Computed values

InGaZnO4 quenched into the amorphous state at 3 K ps⁻¹, Ga atom (bonded to 5 O; 3.00 Å from the defect) at an O vacancy holding two H (charge 0; as two H on metals; the missing O was bonded to 3 In and 1 Zn; nearest metals Zn at 1.9 Å, In at 2.2 Å, In at 2.2 Å, In at 2.3 Å and Ga at 3.1 Å) | r2SCAN (remark: not checked against measurements; a learned potential made the glass; with the core hole its sign may differ) | initial-state Ga 1s core-level binding energy shift relative to the Ga average in the defect-free film: 0.14 eV | Ga 1s BE shift (initial state only, same atom, defective minus pristine): 0.16 eV